HfZr$_{3}$Zn$_{8}$ in P3m1, no. 156, neutral zirconium-site vacancy (next to 1 Hf, 12 Zn and 3 Zr), 36-atom cell, chemical potentials of the pure elements | DFT-HSE06 (remark: doubtful: it includes the strain energy of another functional's geometry) | ΔE$_{f}$: 1.45 eV
HfTi$_{2}$Ni$_{2}$Si$_{3}$ in Pm, no. 6, neutral nickel-site vacancy (3-fold site), 32-atom cell, chemical potentials of the pure elements | DFT-HSE06 (remark: doubtful: it includes the strain energy of another functional's geometry) | ΔE$_{f}$: 1.01 eV
Sn$_{2}$ZnO$_{3}$ in Pmmn, no. 59, neutral oxygen-site vacancy (next to 3 Sn and 1 Zn), 24-atom cell, chemical potentials of the pure elements | r²SCAN+rVV10 | ΔE$_{f}$: 3.91 eV
YbMgGe in Pnma, no. 62, neutral germanium on the magnesium site, 24-atom cell, chemical potentials of the pure elements | DFT-r2SCAN | ΔE$_{f}$: 0.79 eV
WPtNi$_{2}$ in I$\bar{4}$m2, no. 119, neutral nickel on the platinum site, 36-atom cell, chemical potentials of the pure elements | DFT-PBEsol | ΔE$_{f}$: 0.57 eV
Ti4O in Pmmm, neutral Ti vacancy (site 2 of 6), 30-atom cell, Ti-rich | PET-OMat-S (machine-learned potential) | ΔE$_{f}$: 2.98 eV
MgRu$_{2}$Ge$_{2}$ in P4/mbm, no. 127, neutral magnesium on the ruthenium site, 30-atom cell, chemical potentials of the pure elements | DFT-HSE06 (remark: doubtful: it includes the strain energy of another functional's geometry) | ΔE$_{f}$: 1.26 eV
TiRh$_{4}$Zn$_{2}$Al in P4/mmm, no. 123, neutral titanium-site vacancy, 32-atom cell, chemical potentials of the pure elements | vdW-DF (remark: doubtful: it includes the strain energy of another functional's geometry) | ΔE$_{f}$: 3.65 eV